Calculated properties

CdC4N2H4Cl2 in C2/m, substitutional Te impurity at the Cl site, substitution level 1/4
functional: r2SCAN+D4
remark: doubtful: it includes the strain energy of another functional's geometry
energy of substitution: 3.1 eV

PbCa2Br6, substitutional Cl impurity at the Br site (next to 1 Ca and 2 Pb) in a sheet, substitution level 1/18
functional: HSE06
energy of substitution: -0.3 eV

Nb3Si2 in P4/mbm, substitutional Bi impurity at the Si site, substitution level 1/12
functional: PBEsol
energy of substitution: 3.8 eV

Al16Ir7Ti6 in Fm-3m, substitutional Mn impurity at the Ir site (site 1 of 2), substitution level 1/7
functional: HSE06
energy of substitution: 3.4 eV

AuZr in P4/nmm, substitutional In impurity at the Au site, substitution level 1/16
functional: r²SCAN
energy of substitution: 0.8 eV

BaLaO in P4/nmm, S substituting for O, 1 in 8
functional: r2SCAN+rVV10
energy of substitution: 3.7 eV

InAlSb2 in Pm, Ga substituting for In (site 3 of 3), 1 in 12
functional: PET-OMAD-S+D3(BJ) (machine-learned potential)
energy of substitution: -0.1 eV

NbCl3I in C2/m, substitutional Te impurity at the Cl site (2-fold site), substitution level 1/18
functional: r2SCAN+D3(BJ)
remark: doubtful: it includes the strain energy of another functional's geometry
energy of substitution: 2.4 eV

SnHf2GeO8 in Cmm2, substitutional Ti impurity at the Sn site, substitution level 1/4
functional: PBEsol
energy of substitution: -4.2 eV

Y2HfO5 in C2/c, In substituting for Hf, 1 in 4
functional: MACE-MPA-0+D3(BJ) (machine-learned potential)
energy of substitution: 6.7 eV

CuAuSrGe2 in I-4m2, substitutional Al impurity at the Ge site, substitution level 1/10
functional: optB88-vdW
remark: doubtful: it includes the strain energy of another functional's geometry
energy of substitution: -0.2 eV

Cd3SeTe2 in P-4m2, Sb substituting for Te (site 2 of 3), 1 in 8
functional: PET-MAD-S 1.6+D3(BJ) (machine-learned potential)
energy of substitution: 1.5 eV

Bi2Pd4Ba in P4_2/mnm, substitutional Sn impurity at the Bi site, substitution level 1/8
functional: r2SCAN+rVV10+SOC
remark: doubtful: it includes the strain energy of another functional's geometry
energy of substitution: -0.5 eV

VMo3SeTe7 in P3m1, substitutional Sb impurity at the Te site (site 6 of 7), substitution level 1/21
functional: BEEF-vdW
energy of substitution: 1.1 eV

Pt4SSe7 in P3m1, substitutional Rh impurity at the Pt site (site 4 of 4), substitution level 1/12
functional: PET-OMAD-S (machine-learned potential)
remark: doubtful: it includes the strain energy of another functional's geometry
energy of substitution: -0.3 eV

AlIn2Mg9 in P4/mmm, substitutional Ca impurity at the Mg site (site 1 of 4), substitution level 1/36
functional: MACE-MPA-0 (machine-learned potential)
energy of substitution: -0.1 eV

Al4PAsSb2 in Amm2, C substituting for P, 1 in 4
functional: r²SCAN
energy of substitution: 2.6 eV

perovskite ZnGeO3 in Pnma, substitutional In impurity at the Ge site, substitution level 1/8
functional: r²SCAN
energy of substitution: 2.4 eV

chalcopyrite ZnSnP2 in I-42d, Mg substituting for Sn, 1 in 10
functional: SevenNet-0 (machine-learned potential)
energy of substitution: 0.2 eV

Zr5Ge4 in P6_3/mcm, substitutional Mo impurity at the Zr site (8-fold site), substitution level 1/20
functional: r2SCAN+SOC
remark: doubtful
energy of substitution: 1.0 eV

Ni2Hf3Si4 in C2/m, substitutional Ge impurity at the Si site (3-fold site), substitution level 1/12
functional: optB88-vdW
remark: doubtful: it includes the strain energy of another functional's geometry
energy of substitution: 0.5 eV

LaYAl2 in P4/mmm, Ge substituting for Al, 1 in 16
functional: r2SCAN+SOC
energy of substitution: -0.6 eV

Zn2HgCdS4 in Pm, substitutional Ga impurity at the Cd site, substitution level 1/4
functional: HSE06
remark: doubtful: it includes the strain energy of another functional's geometry
energy of substitution: 1.0 eV

UCs2Br6 in Fm-3m, substitutional Gd impurity at the U site, substitution level 1/4
functional: PET-OMat-S (machine-learned potential)
energy of substitution: -1.7 eV